Within r2SCAN+rVV10 with PBEsol's Born charges and ε∞, (La, Ga) co-substituted perovskite BaTiO₃ (1 La on Ba sites and 1 Ga on Ti sites per 8 formula units) (one quasi-random cell, stress-free, space group R3m, pseudocubic axes a ≤ b ≤ c, single domain at 0 K and fixed strain) (remark: this method missed its lab check; the cell is polar, so this may be a frozen ferroelectric's response) is found to have a smallest principal component of the static permittivity tensor of 47.6, a middle eigenvalue of ε_static of 87.0 and a largest principal component of the total (electronic + ionic) static dielectric tensor of 87.0.

Sn on Si's site next to interstitial Cu in diamond cubic Si (Fd-3m) (charge 0, spin 1/2, about C2v symmetry, nucleus: Si with 4 Si at 2.34 to 2.36 Å, 4.77 Å from the atom with the most spin, mean of 2 alike) was studied in DD-PBE0 on HSE06 geometries (remark: probably depends on the cell's size), where its site spin magnetisation (Voronoi-cell integration) equals 0.021 electrons.

Within HSE06 on r2SCAN geometries, an O atom (neighbours Ga at 1.86 Å (which has 4 O), Ga at 1.88 Å (3 O), Ga at 1.95 Å (5 O); 2.89 Å from the defect) at an O vacancy holding one H (charge 0; as H on metal; the missing O was bonded to 3 Ga; nearest metals Ga at 1.7 Å, Ga at 2.5 Å, Ga at 2.7 Å, Ga at 3.2 Å and Ga at 3.7 Å) in a-Ga₂O₃ (remark: a learned potential made the glass; this form is never the stable one in HSE06) is found to have a s-orbital spin population in the atom's PAW sphere of 0.009 electrons and an on-site p spin magnetisation within the PAW radius of 0.045 electrons.

An O atom (bonded to 1 In and 2 Ga; 3.06 Å from the defect) at an O vacancy holding two H (charge +2; as one H on metal and a hydroxyl; the missing O was bonded to 3 Ga; nearest metals Ga at 1.8 Å, Ga at 2.1 Å, Ga at 2.1 Å, Ga at 3.1 Å and Ga at 3.6 Å) in amorphous oxide of In and Ga in the atomic ratio 1:5 was studied in LAK on r2SCAN geometries (remark: such values missed their lab check; a learned potential made the glass), where its ¹⁷O quadrupolar coupling constant C_Q equals 5.10 MHz.

A P interstitial in cubic Pd (Fm3̄m, #225) (most stable site, P next to 6 Pd) was studied in r²SCAN (remark: run without spin, though r2SCAN would give the crystal moments), where its closest P-Pd contact equals 2.17 Å and its d(P–nearest ideal Pd site) equals 1.96 Å.

HI(ads) → H(ads) + I(ads) over Ru(0001) at 2.0 nm⁻² CH₂CHCHCH₂ precoverage (1.02 nm² cell) was studied in rev-vdW-DF2 (remark: this method missed its lab check on clean surfaces' barriers; the clean surface's value is doubtful), where its difference in gas-referenced transition-state energy between the covered and clean surfaces (covered − clean) equals 0.20 eV.

Within PBE0-D3(BJ)//ωB97X-D3(BJ), the gas-phase protolysis Sn(CH3)4 + CH3SH → Sn(CH3S)(CH3)3 + CH4 (remark: the same calculation in ωB97M-V missed its lab check on activation energies) is found to have a singlet TS enthalpy relative to isolated reactants (T = 298 K) of 139.4 kJ/mol.

Br-doped ZnTe (F-43m, 5.6×10²⁰ cm⁻³, 3.12% of Te sites substituted) (periodic array of neutral dopants, at the undoped r2SCAN+rVV10 lattice, site symmetry -43m) was studied in r²SCAN (remark: not checked against measurements), where its mean NN distance d_NN of Br equals 2.714 Å, its Br off-centering distance equals 0.00 Å and its ⟨d_NN⟩ of the replaced atom in the pure host equals 2.633 Å.